Calculated properties

Crystal  Case  Functional  Remark  Result
clean Si(001)-2×1 at an in-plane strain of −1.5%  reaction Bi (adatom) + Si (top layer) → Bi (top layer) + Si (adatom) (an adatom's exchange into the top layer), 2.29 nm² cell  transition-state theory on r2SCAN+rVV10  not checked against measurements; a structure isn't fully relaxed; its electronic state is in doubt; may be too high, as neighbouring dimers tilt alike at a saddle  log k (base 10, s⁻¹), 400 °C 2.8; log k (base 10, s⁻¹), 600 °C 5.2; log k (base 10, s⁻¹), 800 °C 6.7; log k (base 10, s⁻¹), 1000 °C 7.7
amorphous SiO<sub>2</sub> with 4.1 OH groups per square nanometer  reaction O-H* + O-Sb(NMe2)2* → (O)2Sb(NMe2)* + HNMe2 (later ligand exchange; following O-H* + Sb(NMe2)3 → O-Sb(NMe2)2* + HNMe2; the grafted Sb is bonded to one O of the surface), 1.45 nm² cell  transition-state theory on ωB97M-V//r2SCAN+rVV10 with a CCSD(T) cluster correction  r2SCAN+rVV10 missed its lab check on barriers; may be largely strain; one patch of a glass that a learned potential made; the products lie above the transition state  log k (base 10, s⁻¹), 100 °C 9.2; log k (base 10, s⁻¹), 200 °C 9.8; log k (base 10, s⁻¹), 300 °C 10.2; log k (base 10, s⁻¹), 400 °C 10.5
hydroxylated α-Al2O3(0001), with 15.3 bridging OH per nm²  reaction O-H* + SiH2(NMe2)2 → O-SiH2(NMe2)* + HNMe2 (first ligand exchange), 1.37 nm² cell  transition-state theory on rev-vdW-DF2//r2SCAN+rVV10  r2SCAN+rVV10 missed its lab check on barriers  log10 surface reaction rate constant (s⁻¹, from the adsorbed state, 100 °C) 5.8; log10 surface reaction rate constant (s⁻¹, from the adsorbed state, 200 °C) 7.1; log10 surface reaction rate constant (s⁻¹, from the adsorbed state, 300 °C) 7.9; log10 surface reaction rate constant (s⁻¹, from the adsorbed state, 400 °C) 8.5
otherwise H-covered Ge(001)-2×1  reaction CH3* + H* → CH4(g) (recombinative desorption) at facing atoms of two dimer rows (Ge-CH3 and Ge-H), 2.56 nm² cell  transition-state theory on HSE06-D3(BJ)//r2SCAN+rVV10  r2SCAN+rVV10 missed its lab check on barriers  log k (base 10, s⁻¹), 300 °C -7.7; log k (base 10, s⁻¹), 400 °C -4.6; log k (base 10, s⁻¹), 500 °C -2.3